SiMeCl3 adsorbed on β-Si3N4(0001) with 6.0 NH2 and 6.0 NH per nm², coverage 0.67 per nm², intact
functional: r2SCAN+rVV10
net Bader charge of the adsorbate: -0.01 e
adsorption-induced change in vacuum level, ΔE_vac: 0.29 eV

hydrogen adatom on zinc-precovered iridium (111) (15.5 × 10¹⁴ Zn atoms/cm²), 1.03 nm² cell
functional: rev-vdW-DF2
net Bader charge of the adsorbate: -0.37 e
adsorption-induced work function change: -0.04 eV
highest unscaled harmonic adsorbate frequency ω_max: 951 cm⁻¹

OH adsorbate on a tetragonal MoSi2(112) slab with Si termination and a pre-existing O adlayer of 12.1 atoms nm⁻², 1.24 nm² cell
functional: rev-vdW-DF2
remark: the surface itself rearranges; the layer rearranges into a higher form than its reference, and a lower one may exist; the layer has a lower arrangement that the search missed; may include a further rebuilding of the surface
net Bader charge of the adsorbate: -0.79 e
adsorption-induced work function change: -0.51 eV
highest unscaled harmonic adsorbate frequency ω_max: 3753 cm⁻¹

B2H6 adsorbed on Ge(100)-(2×1), with one Cl on each dimer atom, coverage 0.78 per nm², intact
functional: r2SCAN+rVV10
net Bader charge of the adsorbate: 0.00 e
adsorption-induced change in vacuum level, ΔE_vac: -0.02 eV

RuCp2 adsorbed on a free sheet of graphene, coverage 0.77 per nm², intact
functional: r2SCAN+rVV10
net Bader charge of the adsorbate: -0.01 e
work function change upon adsorption: -0.07 eV

BCl on the (111) surface of rhodium
functional: rev-vdW-DF2
net Bader charge of the adsorbate: 0.16 e
work function shift on adsorption at 1 adsorbate per 1.01 nm²: 0.10 eV
highest unscaled harmonic adsorbate frequency ω_max: 886 cm⁻¹

cyclo[CCCHCHCHCH] adsorbed on Ru(0001)
functional: rev-vdW-DF2
net Bader charge of the adsorbate: -0.49 e
work function shift on adsorption at 1 adsorbate per 1.02 nm²: -0.70 eV
highest unscaled harmonic adsorbate frequency ω_max: 3092 cm⁻¹

CHNC(CH3)NC on the (0001) surface of cobalt
functional: rev-vdW-DF2
remark: some starts fell apart, so it may be short-lived
net Bader charge of the adsorbate: -0.94 e
work function shift on adsorption at 1 adsorbate per 0.85 nm²: -0.78 eV
highest unscaled harmonic adsorbate frequency ω_max: 3062 cm⁻¹

Hf(OMe)4 adsorbed on TiN(111), with a full layer of O in the places of the next N, and H on one O in three, coverage 1.08 per nm², intact
functional: r2SCAN+rVV10
remark: an idealized termination
net Bader charge of the adsorbate: 0.10 e
work function change upon adsorption: -0.60 eV

MoOCl4 on the Si(100)-(2×1):H surface, one H on every dimer atom, coverage 0.85 per nm², intact
functional: r2SCAN+rVV10
remark: partly dissociated, with a bond stretched by over 18%; at best metastable, as a reacted form is lower in r2SCAN+rVV10; a bond of the surface opens
net Bader charge of the adsorbate: -1.65 e
adsorption-induced change in vacuum level, ΔE_vac: 1.03 eV
magnitude of the net Hirshfeld spin moment on the adsorbate: 1.97 μ_B

NH3 on the clean SrO-terminated tetragonal SrTiO3(001) surface, coverage 0.83 per nm², intact
functional: r2SCAN+rVV10
remark: the real surface's reconstruction is left out
net Bader charge of the adsorbate: -0.05 e
adsorption-induced change in vacuum level, ΔE_vac: 0.02 eV

Al(CH2CHCH2)(C2H5)* on Al/Co-terminated CoAl(110)
functional: rev-vdW-DF2
net Bader charge of the adsorbate: 0.37 e
work function shift on adsorption at 1 adsorbate per 0.91 nm²: -0.76 eV
highest unscaled harmonic adsorbate frequency ω_max: 3048 cm⁻¹